We ran DFT-PBE on Mo1 O6 Te1 (P4/mmm) (keeping the WMoO6 lattice) and found that its average distance from each atom to its closest neighbor is 1.909 Å and its average nearest-neighbor distance at the 6-coordinate Te site is 1.918 Å.